First-principles data

| crystal | space group | case | functional | remark | result |
|---|---|---|---|---|---|
| rhombohedral CaTiSb₂ | R3̄m, #166 | - | HISS | - | mean density of states in a window of roughly ±0.4 eV centred on E_F 0.197 states/eV per atom |
| NiAs-type CoSb | P63/mmc | (11-20) surface, 7.6 Å film | hybrid DFT (HSE06) | - | mean density of states in a window of roughly ±0.4 eV centred on E_F 0.527 states/eV per atom |
| tetragonal LaIr₂Zn₂B | P4/mmm, #123 | Sr_La, 1 in 4 | DFT (r2SCAN) | - | mean density of states in a window of roughly ±0.4 eV centred on E_F 0.290 states/eV per atom |
| TaRhNiZn | I-4m2 | W substituting for Ta, 1 in 8 | r2SCAN+SOC | doubtful: the average over energy may be far from the value at the Fermi level itself, and can even change the other way | mean density of states in a window of roughly ±0.4 eV centred on E_F 0.543 states/eV per atom |
| orthorhombic Y₅AgZn₂ | Fmmm, #69 | Lu_Y (15-fold site), 1 in 20 | DFT (r2SCAN) | - | mean density of states in a window of roughly ±0.4 eV centred on E_F 1.030 states/eV per atom |
| monoclinic NpSi₂ | C2/c, #15 | - | DFT (PBEsol) | - | mean density of states in a window of roughly ±0.4 eV centred on E_F 1.819 states/eV per atom; largest single-site spin moment (m_max) 3.306 μ_B |
| Au | Im-3m | Cr substituting for Au, 3.12% Cr | WC | - | mean density of states in a window of roughly ±0.4 eV centred on E_F 0.321 states/eV per atom; spin polarisation in the vicinity of the Fermi level 10.31 %; M_tot per cell 3.993 μ_B; largest single-site spin moment (m_max) 3.572 μ_B |
| HfTiCr4 | F-43m | - | WC | - | mean density of states in a window of roughly ±0.4 eV centred on E_F 0.713 states/eV per atom |